Simulation summary

* aqueous cleavage of the Si-Si bond of SiH2(OH)-SiH2PH2 (a cluster model of phosphorus-doped silicon) by HF, 1 M etchant, 3 more waters treated explicitly, associative channel: ωB97M-V/C-PCM//B3LYP-D4 (remark: this method missed its lab check; the change with temperature is unreliable) log10(k_Eyring/s⁻¹) per bond at 80 °C with 1 mol/L etchant -2.0
* cluster of 6 W atoms on pristine, unpassivated wurtzite ZnO(10-10), lowest-energy geometry found, no chemical reaction with the support: rev-vdW-DF2 (remark: the same calculation in r2SCAN+rVV10 missed its lab check; a larger cell may hold a lower, longer shape; rests on an intact structure that is metastable against reacting with the surface) E_b/n relative to isolated adatoms (positive = attractive) 3.33 eV, energy required to detach a single atom from the cluster onto the bare surface as an isolated adatom 4.25 eV, energy per atom above the bulk-metal reference 2.43 eV, energy released per atom on forming the adsorbed cluster from free gas-phase atoms (positive if exothermic) 6.30 eV, binding energy relative to separate adsorbed clusters of 4 and 2 atoms (positive if bound) 4.22 eV, binding energy relative to separate adsorbed clusters of 3 and 3 atoms (positive if bound) 4.80 eV
* Ge interstitial in hydrogenated amorphous silicon nitride (a-SiN:H, 20 at.% H), most stable site in each amorphous cell, cell-averaged: PBEsol on r2SCAN geometries (remark: not checked against measurements; the glass is a bond-switching model; the guest binds to a flaw of the glass in some cells) transition level ε(2+/0) measured from the VBM 1.10 eV
* bare tungsten(110), octylphosphonic acid adsorbed, 1.48 nm² supercell, gas pressure 10 Pa: transition-state theory on rev-vdW-DF2//r2SCAN+rVV10 (remark: this method missed its lab check on desorption; crowded by its periodic images) log10 of the equilibrium fractional coverage by the intact molecule at 250 °C, ignoring reactions 0.0
* (0001) face of β-Si3N4, starting from 6.0 F nm⁻² and 6.0 NH nm⁻², following replacement of 0.7 N nm⁻² at a ratio of 3 F per N, reaction N(surface) + 3/2 F2(g) → 3 F(surface) + 1/2 N2(g), surface unit cell of 1.50 nm²: rev-vdW-DF2//r2SCAN+rVV10 (remark: not checked against measurements; a rebuilt layer, which a real surface needn't reach) mean reaction energy between zero coverage and this coverage -9.58 eV
* antipolar orthorhombic Pbca ZrO2, polar-phase (111) in-plane lattice, ε_∥ = 0%, this phase in its lowest-energy epitaxial orientation: r2SCAN+rVV10 V/N_cation 33.74 Å3, mean in-plane stress (tensile positive) 1.0 GPa
* non-crystalline SiCN hydrogenated to 39 at.% H (cell formula Si36N22C28H54), reaction Si-CH3 + CH3OH → Si-OCH3 + CH4 of one molecule with one Si-CH3 bond, reaction product from one 1.87 Å bond picked for low TS energy, with 2 N and 2 C on the attacked Si and 3 H and 1 Si on the leaving C, whose other bonds made 109°, 110° and 114° with the reacting bond: r2SCAN+rVV10 (remark: the glass is a bond-switching model) internuclear distance r between the attacked silicon and the oxygen of the attacking molecule 1.66 Å
* cubic SrNbO3, r2SCAN-optimized geometry: HSE06 + Boltzmann transport with a constant mean free path (remark: the same calculation in r2SCAN missed its lab check) ordinary Hall effect (OHE) coefficient at 295 K (weak field, negative for electrons) -3.09 ×10⁻¹⁰ m³/C
* CuAu-I GaAlAs2, Mn on the Ga site, atomically ordered alloy, each species in equilibrium with its pure elemental phase: rev-vdW-DF2 with HSE06 band edges (remark: not checked against measurements) ΔH_f (E_F = E_VBM + E_g/2) 1.12 eV, energetically most favorable charge state, Fermi level halfway between VBM and CBM -1 e
* gas-phase ion-pair formation e⁻ + NbMe5 → NbMe4⁺ + CH3⁻ + e⁻: PBE0-D3(BJ)//ωB97X-D3(BJ) (remark: not checked against measurements) thermochemical threshold at 0 K 8.02 eV
* dissociation of adsorbed Ta(CH3)2Cl into Ta(CH3)2* and Cl* on Al-terminated Al3Ta(110): rev-vdW-DF2 d_TS(Ta-Cl), breaking bond 4.07 Å, TS imaginary mode frequency with a frozen slab (absolute value) 35 cm-1, net Bader charge of the adsorbate at the transition state -1.81 e, zero-point energy correction to the forward activation energy -0.05 eV
* isolated neutral Mo–Sn atom pair, lowest electronic state identified: scalar-relativistic r2SCAN highest occupied molecular orbital energy at a separation of 0.8 Å -4.57 eV, highest occupied molecular orbital energy at a separation of 0.9 Å -4.63 eV, highest occupied molecular orbital energy at a separation of 1 Å -4.65 eV, highest occupied molecular orbital energy at a separation of 1.1 Å -4.73 eV, highest occupied molecular orbital energy at a separation of 1.2 Å -4.44 eV, highest occupied molecular orbital energy at a separation of 1.3 Å -3.68 eV